DFT results

formula  method  remark  breaking C-H bond distance at the TS [Å]  imaginary frequency of the transition state (magnitude, rigid slab) [1/cm]  net Bader charge of the adsorbate at the transition state [e]  change in forward activation energy on including zero-point energy [eV]
loss of one H atom from adsorbed CH2CHCH2 to the Ir(111) surface, leaving CH2CHCH* and H*  rev-vdW-DF2  -  1.47  730  -0.18  -0.14
the reaction Sc(MeCp)2* → Sc(cyclo[C(CH2)CHCHCHCH])(MeCp)* + H* on Sc/Si-terminated ScSi(010) (axes c < a < b)  rev-vdW-DF2  the barrier may be too low, as DFT didn't follow the whole path  1.55  970  -0.57  -0.10
the reaction CoCp2* → Co(cyclo[CCHCHCHCH])(Cp)* + H* on Co(0001)  rev-vdW-DF2  it probably has a faster way to split  1.52  809  -0.01  -0.18
the reaction cyclo[CH2CH2CH2CH2CH2]* → cyclo[CH2CH2CH2CH2CH]* + H* on Si-terminated C54-TiSi2(111)  rev-vdW-DF2  -  1.80  214  -0.66  -0.15